Calculated properties

RPBE//r2SCAN+rVV10 gives the reaction In(py)* + 3 F* → In vacancy + InF3(py)(g) (py = pyridine) at a top In atom (originally bonded to 3 O and 3 F) on fluorinated bixbyite In₂O₃(111) with 3.4 F/nm² (1.78 nm² surface cell) (remark: not checked against measurements; a state may be metastable) an energy to desorb the etch product of 2.43 eV.

transition-state theory on optB88-vdW//r2SCAN+rVV10 gives the reaction MoCl5 → MoCl5* (between the inhibitors) at a full inhibitor layer of butanethiol (bound by BuSH → C4H9S* + ½ H2; 5.7 per nm²), less one molecule per cell, on bare Ru(0001) (1.57 nm² cell, gas at 10 Pa) (remark: not checked against measurements; from a constrained structure, not a true saddle; the adsorbed precursor is ionized, so this holds only at about one per cell; the inhibitors move aside, over an unknown barrier; the top may be a constrained point on the way into the layer; with estimated vibrations) an activation energy of the reaction from the adsorbed state, from the local Arrhenius slope at 400 °C of 0.41 eV and a decadic logarithm of the rate coefficient in s⁻¹ for reaction out of the adsorbed state at 400 °C of 9.1.

r2SCAN ΔSCF predicts that Al-site Ca in wurtzite AlN (space group P6₃mc, No. 186) (charge -1, atom: Al with 4 N at 1.82 to 1.91 Å, 3.2 Å from the defect) (remark: such values missed their lab check, which had only other elements) has an Al 2p core-level binding energy shift from the defect-free crystal of -0.69 eV, an initial-state component of the aluminum 2p XPS chemical shift, referenced to the defect-free host of -0.67 eV and a core-hole screening component of the aluminum 2p XPS chemical shift vs. the defect-free crystal of -0.02 eV.

r2SCAN+rVV10 gives the reaction Mo(CO)6 → Mo(CO)5* + CO at a full inhibitor layer of isopropanol (bound by iPrOH + OH* → C3H7O* + H2O; 3.6 per nm²), less one molecule per cell, on a-Al₂O₃ (7.2 OH/nm²) (1.11 nm² supercell) (remark: one patch of a glass that a learned potential made; the slab has a lower form) a q_Bader of the reacting O atom at the transition state of -1.41 e, a q_Bader of the reacting Mo atom at the transition state of 1.43 e and a q_Bader of the reacting C atom at the transition state of 1.15 e.

r2SCAN ΔSCF predicts that a Zn atom (with a share of the trapped electrons; neighbours O at 2.03, 2.04, 2.09 and 2.26 Å; nearest metal In at 2.64 Å; 1.91 Å from the defect) at an O vacancy (charge 0; the missing O was bonded to 1 In, 1 Ga and 2 Zn; nearest metals In at 1.7 Å, Zn at 1.9 Å, Zn at 2.1 Å, Ga at 2.6 Å and In at 3.3 Å) in amorphous InGaZnO4 (remark: not checked against measurements; a learned potential made the glass) has a Zn 2p core-level binding energy shift relative to the Zn average in the defect-free film of -0.19 eV.

DFT-r2SCAN gives Ga-site As in wurtzite GaN (net spin moment: 0 μB for charge +2, 1 μB for charge +1) (remark: one charge is never the lowest (negative U); from an extrapolated curve; such barriers missed their lab check, and real ones can be far lower) a classical barrier for electron capture at charge state +2 (configuration-coordinate diagram) of 0.20 eV, a Marcus activation energy for electron capture by the defect in charge state +2 of 0.22 eV and a hole capture barrier from Marcus theory (initial charge state +1) of 0.34 eV.

harmonic transition-state theory on optB88-vdW//rev-vdW-DF2 gives the splitting of adsorbed SiH₃ into adsorbed SiH₂ and one hydrogen adatom on the silicon-terminated (101̄1) plane of hexagonal MoSi₂ (remark: the same calculation in rev-vdW-DF2 missed its lab check on barriers) a log10 k_f(200 °C) in s⁻¹ of 12.7, a log10 k_f(300 °C) in s⁻¹ of 12.7, a log10 k_f(400 °C) in s⁻¹ of 12.7 and a 300 °C reverse rate constant per site at unit coverages, log10(k/s⁻¹) of 9.7.

rev-vdW-DF2 predicts that CH₂NH* → CH₂* + NH* on Co(0001) has a C-N separation at the saddle point for the dissociating bond of 1.86 Å, a TS imaginary mode frequency with a frozen slab (absolute value) of 578 1/cm, a net Bader charge of the adsorbate at the transition state of -0.83 e and a zero-point energy correction to the forward activation energy of -0.10 eV.

DFT-r2SCAN gives a Zn atom (bonded to 4 O; 3.18 Å from the defect) at an O vacancy (charge +2; the missing O was bonded to 3 In; nearest metals In at 2.4 Å, In at 2.6 Å, In at 2.9 Å, In at 2.9 Å and Zn at 3.2 Å) in amorphous oxide with a metal composition of In:Ga:Zn = 10:1:1 (remark: not checked against measurements; a learned potential made the glass; without the cell's charged background, about 0.2 eV higher per unit of positive charge; with the core hole its sign may differ) a ΔE_B(Zn 1s, initial state) with respect to the pristine-film Zn average of 0.02 eV and an initial-state chemical shift of the Zn 1s XPS binding energy from the same atom's defect-free value of 0.19 eV.

r2SCAN+rVV10 predicts that ZrO₂ in the monoclinic P21/c phase, Ta substituting on 12.5% of cation sites and N on 6.25% of anion sites (σ = 0, single SQS configuration, Zr₂₈Ta₄O₆₀N₄) (remark: not checked against measurements) has a bulk modulus K (VRH) of 198 GPa and a shear modulus (Voigt–Reuss–Hill average) of 96 GPa.

B2GP-PLYP-D3(BJ)//ωB97X-D3(BJ) predicts that electron-impact cracking of MnH(CO) gas to Mn(CO)⁺ + H + 2e⁻ (remark: not checked against measurements; spin-contaminated) has a thermodynamic threshold energy at 0 K of 8.71 eV.

ωB97M-V/SMD//B3LYP-D4 with no outer waters gives the aqueous conversion of [AlF3(H2O)3] (octahedral, singlet) to [AlF3(H2O)] (tetrahedral, singlet) (balanced by liquid water) (remark: not checked against measurements) a standard-state Gibbs free energy change (25 °C) of 14.3 kJ mol⁻¹.

rev-vdW-DF2 gives BHCl/W(110) a smallest bond length between B of the adsorbate and W of the surface of 2.15 Å, a smallest bond length between H of the adsorbate and W of the surface of 1.93 Å, a smallest bond length between Cl of the adsorbate and W of the surface of 2.89 Å, a boron–hydrogen bond length in the adsorbate of 1.29 Å and a boron–chlorine bond length in the adsorbate of 1.80 Å.

harmonic transition-state theory on optB88-vdW//rev-vdW-DF2 predicts that the reaction AlH3(N(CH3)3)* → AlH2(N(CH3)3)* + H* on Al-terminated RuAl(100) precovered with 1.9 tmm per nm² (1.07 nm² cell, tmm: trimethylenemethane) (remark: the same calculation in rev-vdW-DF2 missed its lab check on clean surfaces' barriers; may be too fast, as any rise to the separated fragments isn't counted) has a log10 k_f(200 °C) in s⁻¹ of 3.5, a log10 k_f(300 °C) in s⁻¹ of 5.2, a log10 k_f(400 °C) in s⁻¹ of 6.4 and a log10(reaction probability per collision from the gas) at 300 °C, site blocking by the layer ignored of 0.0.

transition-state theory on ωB97M-V//r2SCAN+rVV10 gives the reaction OH* + toluidine → C7H8N* + H2O (toluidine = p-toluidine) on a-SiO₂ (4.1 OH/nm²) (1.45 nm² periodic slab, gas held at 10 Pa) (remark: r2SCAN+rVV10 missed its lab check on sticking probabilities; one patch of a glass that a learned potential made; the slab has a lower form) a log₁₀ of the net reaction rate per surface site (s⁻¹) at 150 °C, side reactions ignored of -9.7, a log₁₀ of the net reaction rate per surface site (s⁻¹) at 250 °C, side reactions ignored of -8.2, a log₁₀ of the net reaction rate per surface site (s⁻¹) at 350 °C, side reactions ignored of -7.3 and a log₁₀ of the net reaction rate per surface site (s⁻¹) at 450 °C, side reactions ignored of -6.6.

DD-r2SCAN predicts that the Mg-C pair (Mg_Hf–C_O) in monoclinic HfO₂ (space group P2₁/c, No. 14) (minimum-energy configuration at every charge state) (remark: not checked against measurements) has a lowest of the three principal elastic dipole components, charge +2, Fermi level pinned to the VBM (positive = lattice dilation) of -2.2 eV, a middle eigenvalue of the elastic dipole tensor, charge state +2, E_F at the valence band maximum (positive for lattice expansion) of 2.0 eV and a highest principal component of the elastic dipole tensor, P_max (charge state +2, Fermi level at the valence band maximum, positive for expansion of the host) of 4.9 eV.

dielectric-dependent range-separated hybrid r2SCAN predicts that a single H atom adsorbed on free-standing puckered GeS monolayer (remark: one charge is never the lowest in HSE06 (negative U); such values missed their lab check) has a transition level ε(1+/0) measured from the VBM of 2.11 eV, a transition level ε(1+/0) measured down from the CBM of 1.35 eV, a defect level ε(+1/0) with respect to the vacuum level of -4.03 eV, a transition level ε(0/1−) measured from the VBM of 1.71 eV, a transition level ε(0/1−) measured down from the CBM of 1.75 eV and a defect level ε(0/-1) with respect to the vacuum level of -4.43 eV.

transition-state theory on r2SCAN+rVV10 predicts that a single Rh adatom on TiN(111) with 1 ML of O occupying the sites of the next N layer (remark: this method missed its lab check on barriers; an idealized termination) has a site-to-site jump frequency per path along the easiest direction at 25 °C of 4.6e+08 s⁻¹, a site-to-site jump frequency per path along the easiest direction at 100 °C of 2.6e+09 s⁻¹, a site-to-site jump frequency per path along the easiest direction at 250 °C of 1.9e+10 s⁻¹ and a site-to-site jump frequency per path along the easiest direction at 400 °C of 5.7e+10 s⁻¹.

r2SCAN+rVV10 gives Mn substitutional at the Hf site of freestanding single-layer 1T-HfS₂ (remark: not checked against measurements) a formation energy when neutral (from α-Mn and hcp Hf) of 3.45 eV.

r2SCAN-D4//ωB97X-D3(BJ) gives the gas-phase dissociative electron attachment e⁻ + AlH2(nBu) → AlH(nBu)⁻ + H (remark: not checked against measurements) a thermodynamic threshold energy at 0 K of 2.62 eV.

r2SCAN+rVV10 predicts that TaCl5 adsorbed on β-Si3N4(0001) with 6.0 NH2 and 6.0 NH per nm² (coverage 0.67 per nm², intact) (remark: a bond of the surface opens) has a q_ads (Bader, net) of -0.39 e and a vacuum-level change caused by the adsorbate of 2.12 eV.

scalar-relativistic PBE0 gives the scandium–lead neutral-atom pair in isolation (lowest state found, impact parameter b = 0, vs. E_cm) (remark: not checked against measurements; lacks spin-orbit coupling, which matters here) a turning-point distance for a collision energy of 1 eV of 2.142 Å, a turning-point distance for a collision energy of 3 eV of 1.986 Å, a turning-point distance for a collision energy of 10 eV of 1.744 Å, a turning-point distance for a collision energy of 30 eV of 1.480 Å and a turning-point distance for a collision energy of 100 eV of 1.165 Å.

optB88-vdW//rev-vdW-DF2 gives the reaction MoO2Br2(g) + 4 BH3(g) → Mo(s) + 2 BH2Br(g) + 2 BH2OH(g) + H2(g) (remark: this method missed its lab check, putting depositions too far uphill) an electronic energy change of the reaction, ΔE of -3.63 eV, a Δ_rG at 200 °C, p_i = 1 bar for every gas of -3.38 eV, a Δ_rG at 300 °C, p_i = 1 bar for every gas of -3.38 eV and a Δ_rG at 400 °C, p_i = 1 bar for every gas of -3.37 eV.

DFT-r2SCAN predicts that an O atom (bonded to 3 In and 1 Zn; 2.91 Å from the defect) at an O vacancy (charge 0; the missing O was bonded to 2 In and 1 Zn; nearest metals In at 1.7 Å, Zn at 2.0 Å, In at 2.2 Å, In at 3.1 Å and Zn at 3.8 Å) in amorphous In-Zn oxide (In:Zn = 1:1) (remark: not checked against measurements; a learned potential made the glass; with the core hole its sign may differ) has a ΔE_B(O 1s, initial state) with respect to the pristine-film O average of 0.10 eV and an initial-state chemical shift of the O 1s XPS binding energy from the same atom's defect-free value of 0.16 eV.

PBE0-D3(BJ) predicts that the gas-phase reaction AlMe2(StBu) → AlMe2 + StBu (remark: not checked against measurements) has a ΔH_diss(298 K) of the bond of 373.9 kJ mol⁻¹ and an entropy change of the reaction at 298 K and 1 bar of 173 J/(mol K).

ωB97M-V//ωB97X-D3(BJ) gives the gas-phase oxidative addition Pt(CH3)2(cod) + CH3OH → PtH(CH3O)(CH3)2(cod) (cod: 1,5-cyclooctadiene) (remark: this method missed its lab check on transition metals' reaction enthalpies; the path may end in a higher isomer of the product) a ΔH of reaction at 298 K of 92.2 kJ mol⁻¹, a ΔG of reaction at 100 °C and 1 bar of 157.2 kJ mol⁻¹, a ΔG of reaction at 200 °C and 1 bar of 174.9 kJ mol⁻¹, a ΔG of reaction at 300 °C and 1 bar of 192.4 kJ mol⁻¹ and a ΔG of reaction at 400 °C and 1 bar of 209.9 kJ mol⁻¹.

PBEsol ΔSCF on r2SCAN+rVV10 geometries predicts that a Si atom (in C3H9Si; bonded to 3 C, and to Si of the surface) of the adsorbed product of the step SiMe3(NMe2) → SiMe3* + NMe2* on bare Si(100) in the p(2×2) buckled-dimer reconstruction (θ = 0.85 nm⁻²) (remark: its lab check passed, but had no case like this; the product may have lower forms) has a Si 2p3/2 binding energy (referenced to the vacuum level of the adsorbate-free surface, calibrated to one measured line) of 104.93 eV and a Si 2p3/2 chemical shift referenced to the substrate's own Si 2p3/2 line of 0.59 eV.

PBEsol + Kubo-Greenwood gives antisite mixing between the sublattices of Al₂Ti (space group Cmmm, No. 65) (long-range order parameter S = -0.01, with 1 fully ordered and 0 fully disordered, static lattice, directionally averaged) (remark: not checked against measurements; run without spin, though such a defect may be magnetic) a residual (zero-temperature) resistivity of 145 uOhm cm.

B2GP-PLYP-D3(BJ)//ωB97X-D3(BJ) gives the gas-phase ion-pair formation e⁻ + SiH3(iBu) → SiH3⁻ + iBu⁺ (rearranged) + e⁻ (remark: not checked against measurements) a thermodynamic threshold energy at 0 K of 8.76 eV.

r2SCAN+rVV10//rev-vdW-DF2 predicts that CHNH* -> HCN* + H* on γ-TiAl(110) with Al termination (remark: not checked against measurements; the slab's lower magnetic state isn't used) has a Δ_rE for separately adsorbed species of -0.82 eV.

ωB97M-V/SMD//B3LYP-D4 with no outer waters gives the aqueous conversion of [Hf(HO2)2(OH)2(H2O)2] (distorted pentagonal bipyramidal, singlet, ligand bound by 2 O and 1 OH, protonated at O and coordinated O) to [Hf(HO2)2(OH)2(H2O)] (pentagonal bipyramidal, singlet, ligand bound by 2 O and 2 OH, protonated at coordinated O ×2) (balanced by liquid water; ligand, in any protonation state: peroxide) (remark: not checked against measurements) a standard-state Gibbs free energy change (25 °C) of -6.2 kJ mol⁻¹.

RPBE predicts that H at the coincidence interface of Rh(111) with N-terminated WC-type TaN(0001) (one solute atom per 1.00 nm², matched at 16:13 surface cells, rotated by 13.9°, TaN strained by 1.5% and 1.5%) (remark: the same calculation in r2SCAN missed its lab check; an idealized interface, with no sites tried inside the TaN; the fracture surfaces are metastable) has a change in ideal work of separation per segregant atom, Rice-Wang thermodynamic model, segregant on the Rh fracture surface (negative if embrittling) of -0.51 eV.